Calculated properties

Q: What does r2SCAN give for the (110) surface plane of SrLaCoH$_{6}$ in F$\bar{4}$3m, no. 216 (7.7 Å film) (remark: doubtful)?
A: The work function is 2.93 eV.

Task: estimate the PBEsol result for the (10$\bar{1}$0) surface plane of ZrNiGe in P6$_{3}$mc, no. 186 (7.1 Å film).
Answer: work function 4.87 eV

Task: estimate the r2SCAN result for the (101) surface of Hf5Ru4Co in P4/mmm (12.5 Å film).
Answer: work function 3.58 eV

Task: estimate the r2SCAN result for the (110) surface plane of Fe$_{2}$Ir$_{3}$Zn in P4/mmm, no. 123 (7.6 Å film) (remark: doubtful).
Answer: work function 4.97 eV

Task: estimate the PBEsol result for the (10-10) surface of FePt5 in P-62m (16.5 Å film).
Answer: work function 5.32 eV

Q: What does vdW-DF-cx give for the (10-10) surface of Y2Zn6Ge3 in P-62m (19.4 Å film)?
A: The work function is 3.51 eV.

Task: estimate the r2SCAN result for the (110) surface plane of MgWRh$_{2}$ in P4/mmm, no. 123 (4.0 Å film).
Answer: work function 4.50 eV

Q: What does PBEsol give for the (11$\bar{2}$0) surface plane of ordered ScSe$_{0.5}$S$_{0.5}$ in P6$_{3}$/mmc, no. 194 (9.2 Å film)?
A: The work function is 3.07 eV.